Pt2LaB2C (I4/mmm) was studied in TPSS, where its average DOS within approximately ±0.2 eV of the Fermi level equals 0.358 states/eV per atom.